First-principles data

r2SCAN+rVV10 predicts that V_{S}⁰ (site 6 of 7) in Mo₃ReS₇Te in Pm, No. 6 (24-atom cell, chemical potentials of the pure elements) has an E_f of 3.29 eV.
MACE-MPA-0 (machine-learned potential) predicts that a neutral N interstitial in InGaZnO4 in R3m (28-atom cell, from the pure elements) has an E_f of 3.94 eV.